First-principles data

* MoWSeS3 [P3m1, trigonal]: r²SCAN+rVV10 mean Bader charge (W) 1.47 e, mean Bader charge (Mo) 1.17 e, mean Bader charge (Se) -0.50 e, mean Bader charge (S) -0.71 e
* yttrium titanium iridium silicide (Y2TiIr4Si3) [P-4m2, tetragonal]: r²SCAN (remark: metallic, and in good metals electrons carry most of the heat) bulk over shear modulus 2.80, longitudinal sound speed 5.11 km/s, transverse sound speed 2.51 km/s, mean sound speed 2.82 km/s, Debye temperature 326 K, minimum lattice thermal conductivity 0.85 W/(m K)